Within N12, Br replacing C in trinickel carbide (Ni$_{3}$C) [R$\bar{3}$c] (1 in 8) is found to have a substitution energy of 3.66 eV.
SnCd$_{4}$S$_{4}$Se [R3m] was studied in r²SCAN, where its density of states N(E) averaged over approximately E$_{F}$ ± 0.2 eV equals 0.078 states/eV per atom.